Q: What does LAK on r2SCAN geometries give for a Ga atom (bonded to 4 O; 2.39 Å from the defect) at interstitial H (charge -1; as a hydroxyl; nearest metals Ga at 2.4 Å, In at 2.5 Å, In at 2.6 Å, In at 2.8 Å and Ga at 3.0 Å) in underdense amorphous InGaZnO4 of density 4.75 g/cm³ (remark: such values missed their lab check; a learned potential made the glass; it may ionize in a larger cell; metals trap two of the electrons, and in HSE06 such forms are almost never as stable as charge +1; the sign means little, as η is near 1)?
A: The ⁷¹Ga C_Q is -12.1 MHz.